1. CAl$_4$Cl$_6$O in R3m: rVV10 minimum optical phonon frequency ω$_{min}$ at the Γ point (imaginary modes negative) -87.19 cm-1
2. SiW in P4/nmm: PET-OMat-S (machine-learned potential) minimum optical phonon frequency ω$_{min}$ at the Γ point (imaginary modes negative) 165.1 cm-1
3. Zn2SbN3 in Cmc21, on the lattice of Zn2PN3: r²SCAN minimum optical phonon frequency ω$_{min}$ at the Γ point (imaginary modes negative) 65.68 cm-1
4. Pb$_2$SSe in C2/m, under biaxial strain of -3% in the (001) plane, other dimensions fixed: r²SCAN minimum optical phonon frequency ω$_{min}$ at the Γ point (imaginary modes negative) 39.45 cm-1
5. AgAl$_3$Sb$_2$Te$_2$ in P$\bar{4}$m2: PET-MAD-S 1.6 (machine-learned potential) minimum optical phonon frequency ω$_{min}$ at the Γ point (imaginary modes negative) 38.09 cm-1, directionally averaged lattice thermal conductivity κ$_L$ at 300 K 4.559 W/(m K), κ$_L$ (⊥ c, 300 K) 5.647 W/(m K), lattice thermal conductivity parallel to c (300 K) 2.382 W/(m K), orientation-averaged phonon thermal conductivity at 300 K for isotopically pure material 4.617 W/(m K)
6. Cu2ZnIn2Se5 in Cm: r²SCAN minimum optical phonon frequency ω$_{min}$ at the Γ point (imaginary modes negative) 42.45 cm-1
7. MoGeO$_2$ in R$\bar{3}$m, -3% [11$\bar{2}$0] uniaxial strain, lateral dimensions fixed: HSE06 minimum optical phonon frequency ω$_{min}$ at the Γ point (imaginary modes negative) 81.91 cm-1
8. CdZn$_4$S$_3$Te$_2$ in R3m, -0.75% equibiaxial strain in (11$\bar{2}$0): PET-OMAD-S (machine-learned potential) minimum optical phonon frequency ω$_{min}$ at the Γ point (imaginary modes negative) 23.33 cm-1
9. HfTiRuZn in I4/mmm: PBEsol minimum optical phonon frequency ω$_{min}$ at the Γ point (imaginary modes negative) 104.2 cm-1
10. Li4RaSb2 in R-3m, +1% biaxial strain in the (0001) plane, other dimensions held: HSE06 minimum optical phonon frequency ω$_{min}$ at the Γ point (imaginary modes negative) 58.98 cm-1
11. CdZn$_4$Te$_4$S in I$\bar{4}$: PBEsol minimum optical phonon frequency ω$_{min}$ at the Γ point (imaginary modes negative) 55.67 cm-1
12. Os$_2$S$_5$ in C2/m: MACE-MPA-0 (machine-learned potential) minimum optical phonon frequency ω$_{min}$ at the Γ point (imaginary modes negative) 56.16 cm-1
13. Ni$_2$CuAl$_3$ in Cmmm, at p = 10 GPa: PBEsol minimum optical phonon frequency ω$_{min}$ at the Γ point (imaginary modes negative) 90.22 cm-1
14. MgVPd2 in P4/mmm: PBEsol minimum optical phonon frequency ω$_{min}$ at the Γ point (imaginary modes negative) 108.9 cm-1
15. BaCu$_4$As$_2$ in Cmmm, at p = 20 GPa: r²SCAN minimum optical phonon frequency ω$_{min}$ at the Γ point (imaginary modes negative) 53.79 cm-1
16. beta-gallium telluride, +2.4% [1$\bar{1}$00] uniaxial strain, lateral dimensions fixed: rVV10 minimum optical phonon frequency ω$_{min}$ at the Γ point (imaginary modes negative) 15.24 cm-1